Simulation summary

Sc6Bi2SbS3 (C2/m), +0.8% uniaxial strain along [010] / HSE06 / average DOS within approximately ±0.4 eV of the Fermi level: 0.380 states/eV per atom / energy relative to the unstrained structure: 0.467 meV/atom / uniaxial tensile stress (negative in compression): 0.867 GPa
B1 cadmium oxide / BEEF-vdW / average DOS within approximately ±0.4 eV of the Fermi level: 0.355 states/eV per atom / max. Γ phonon freq. (computed cell): 390.0 1/cm